First-principles data

Q: What does DFT (PBEsol) give for a (110)-oriented slab of Zr$_3$Te (≈10 Å thick, Te → S substitution at the outermost Te sites)?
A: The work function is 3.69 eV.

Q: What does r2SCAN meta-GGA give for the (11$\bar{2}$0) surface of LaRuCo$_2$ (space group R3m) (t$_{film}$ = 8.3 Å)?
A: The work function is 3.57 eV.

Task: estimate the r2SCAN meta-GGA result for the (100) surface of Hf$_5$TiN$_5$ (space group C2/m) (t$_{film}$ = 9.4 Å).
Answer: work function 3.36 eV

Q: What does vdW-DF-cx give for the (110) surface of Heusler HfNi2Al (space group Fm-3m) (10.6 Å film)?
A: The work function is 4.22 eV.

Q: What does r2SCAN meta-GGA give for the (10$\bar{1}$1) surface of Nb$_{10}$Ge$_7$ (space group P$\bar{3}$1m) (t$_{film}$ = 8.4 Å)?
A: The work function is 3.87 eV.

Q: What does DFT-LDA give for the (0001) surface of Ca$_2$RuZn$_6$ (space group P$\bar{3}$m1) (t$_{film}$ = 11.6 Å)?
A: The work function is 3.46 eV.

Q: What does BLYP give for the (100) surface of HfTa2Al2 (space group P4/mbm) (10.7 Å film)?
A: The work function is 3.33 eV.

Q: What does BEEF-vdW give for the (100) surface of Cs2IrClBr5 (space group I4mm) (7.4 Å film)?
A: The work function is 6.09 eV.

Task: estimate the rVV10 result for a freestanding sheet of Nb$_2$WS$_4$Se$_2$ (space group Cm) (1-layer) (remark: doubtful).
Answer: work function 6.01 eV

Task: estimate the HSE06 hybrid DFT result for the (100) surface of HfNb$_2$Si$_2$ (space group P4/mbm) (t$_{film}$ = 13.6 Å).
Answer: work function 4.06 eV

Task: estimate the HISS result for a (0001)-oriented slab of Rh$_2$Ni$_3$ (around 10 Å thick, {111} surface in the parent cubic setting, substitutional Co on the outermost Ni sites) (remark: doubtful).
Answer: work function 4.26 eV

Task: estimate the rVV10 result for the (110) surface of NbCr (space group Pm$\bar{3}$m) (t$_{film}$ = 10.8 Å).
Answer: work function 4.74 eV

Task: estimate the HSE06 hybrid DFT result for the (10$\bar{1}$0) surface of MgFe$_2$ (space group P6$_3$/mmc) (t$_{film}$ = 12.4 Å) (remark: doubtful: the cells may be in different spin or electronic states, so their differences needn't come from the stated change).
Answer: work function 3.67 eV

Task: estimate the r2SCAN meta-GGA result for the (10$\bar{1}$0) surface of La$_3$ZnAl$_3$Si$_2$ (space group P$\bar{6}$2m) (t$_{film}$ = 12.5 Å).
Answer: work function 2.41 eV

Task: estimate the DFT (PBEsol) result for the (11$\bar{2}$0) surface of RhCoNiAl$_3$ (space group P3m1) (t$_{film}$ = 6.1 Å).
Answer: work function 4.92 eV

Q: What does HSE06 hybrid DFT give for the (010) surface of CaMgCu (space group P21/c) (8.5 Å film)?
A: The work function is 3.13 eV.